CoPtNi6 (space group P-6m2) was studied in PBEsol+DMFT, where its largest lasting magnetic moment of any d shell in the paramagnetic regime equals 1.554 μB, its largest instantaneous d-shell moment m_inst equals 1.866 μB and its quasi-particle mass in units of the bare band mass equals 2.666.
Within PBEsol+DMFT, BaMoSe3 (space group P63/mmc) (under 1 GPa) is found to have a largest lasting magnetic moment of any d shell in the paramagnetic regime of 1.268 μB, a largest instantaneous d-shell moment m_inst of 2.102 μB and a quasi-particle mass in units of the bare band mass of 2.767.
Co5PdNi2 (space group R3m) was studied in PBEsol+DMFT, where its largest lasting magnetic moment of any d shell in the paramagnetic regime equals 1.011 μB, its largest instantaneous d-shell moment m_inst equals 1.691 μB and its quasi-particle mass in units of the bare band mass equals 2.328.
LiVOsSn (space group F-43m) (same cell size and shape as LiNbOsSn) was studied in PBEsol+DMFT, where its largest lasting magnetic moment of any d shell in the paramagnetic regime equals 0.129 μB and its largest instantaneous d-shell moment m_inst equals 1.881 μB.